DFT results

| Compound | Symmetry | Case | Theory | Result |
|---|---|---|---|---|
| AlNbO4 | Pbcn | (010) surface, 11.3 Å film | revPBE | EA 3.84 eV |
| Rb1 S2 Y1 (11-20) | No. 166 | 6.1 Å film | LAK | E_vac − E_VBM 4.37 eV |
| Ba1 Hf1 N2 (11-20) | No. 160 | 3.6 Å film | GGA-PBEsol | mean nearest-neighbour (NN) spacing 2.237 Å; slab thickness between the outermost nuclei 1.792 Å; minimum interatomic distance 2.079 Å |
| NbWS2Se2 | P-6m2 | neutral S-on-Se antisite, 24-atom cell | GGA-PBEsol | electronic density of states near the Fermi level (within about 0.4 eV) 0.389 states/eV per atom |
| L11 PtCo | R-3m | (11-20) surface, 8.1 Å film | GGA-PBE | net spin moment 1.16 μB per atom |
| Hf4Se3S5 | Cm | - | DFT-LDA | calculated bandgap energy 0.37 eV |
| coloradoite (HgTe) | - | (110) surface plane, 7.0 Å film | SevenNet-0 (machine-learned potential) | surface energy γ 0.10 J m⁻² |
| antiperovskite La3InN | Pm-3m | neutral In vacancy, 40-atom cell | r²SCAN | average outward displacement of the defect's nearest neighbors 0.077 Å; greatest distance moved by any host atom 0.077 Å |
| Hf1 Ir2 Nb1 O8 | No. 12 | N on the O site (next to 1 Hf and 2 Ir), 6.25% N | GGA-PBE | a-axis lattice constant 9.407 Å; unit-cell parameter b 6.385 Å; unit-cell parameter c 4.694 Å; average nearest-neighbor distance at the 3-coordinate dopant site 2.026 Å; per-atom volume change ΔV/V_0 0.371 % |
| gamma-GaSe | No. 160 | two-dimensional (2D) nanosheet, 3 layers | DFT-LDA | reciprocal of the direction-averaged inverse hole effective mass 2.522 m₀ |
| Ge1 Mo1 Si1 (100) | No. 107 | 6.6 Å film | GGA-PBEsol | electronic density of states near the Fermi level (within about 0.2 eV) 0.790 states/eV per atom |
| C1 Si7 | No. 215 | neutral Si monovacancy (next to 1 C), 32-atom cell, Si-rich | GGA-PBE | formation energy E_f 2.16 eV |
| N1 Sc1 | - | (001)-oriented film, about 11 Å thick, with Al for the outermost Sc | GGA-PBE | mean nearest-neighbour (NN) spacing 2.108 Å; thickness excluding van der Waals radii 8.839 Å; nearest-neighbour distance from a substitution site to the rest of the slab 1.995 Å |
| C3 Hf4 N1 (11-20) | No. 166 | 8.2 Å film | GGA-PBEsol | WF 3.68 eV |
| NaLiS | F-43m | - | PBE+D3 | polycrystalline P-wave velocity 5.679 km s⁻¹; aggregate shear-wave velocity V_S 3.065 km s⁻¹; Debye temperature from elastic constants 380.7 K |
| Ca1 O6 V2 | No. 12 | neutral interstitial Ca, 27-atom cell | GGA-PBE | total magnetization of the cell 2 Bohr magnetons; largest atomic spin magnetic moment 0.350 Bohr magnetons |